Calculated properties

| Compound | System | Functional | Remark | Result |
|---|---|---|---|---|
| bare Mo(110) | band of the symmetric Ru-C stretch of CH bonded to two C and Ru (mixed with the symmetric Mo-Ru stretch of Ru bonded to five C and four Mo; one mode per cell) at the reacting site after the step RuCp2 → Ru(C5H5)* + C5H5*, 1.1 nm² cell | rev-vdW-DF2 | not checked against measurements; the product may have lower forms | IR band intensity per simulation cell (electric field along the surface normal) 0.1 km/mol |
| α-Al2O3 (0001) (hydroxylated, bridging OH: 15.3 nm⁻²) | O atom (in a molecule with no bond to the surface; bonded to C; one of 2 alike) of intact adsorbed CoCp(CO)2, coverage 0.73 per nm² | PBEsol ΔSCF on r2SCAN+rVV10 geometries | not checked against measurements | core-level O 1s binding-energy shift (relative to O bonded to C in gaseous CoCp(CO)2) -0.74 eV |